[r²SCAN] monoclinic HfO2, hydrogen interstitial defect complexed with a sulfur atom occupying an oxygen lattice site, on the O site with 3 Hf neighbours at a mean 2.08 Å, net spin 0 μB at charge +1 and 1 μB at charge 0 (remark: one charge is never the lowest (negative U); such energies were too low in their lab check): vertical photoionization energy for electron emission from charge state 0 = 0.83 eV
[GGA-PBEsol] α-cristobalite SiO2(101) with 4.9 single silanols per nm², band of the rock of CH3 bonded to C (mixed with the rock of CH2 bonded to C and N; the highest in wavenumber of 3 such; one mode per cell) at the reacting site after the step O-H* + SiMe3(NEt2) → O-SiMe2(NEt2)* + CH4, 1.6 nm² cell (remark: not checked against measurements; the product may have lower forms; rough, from few k-points): in-plane IR intensity per cell (x + y) = 50 km/mol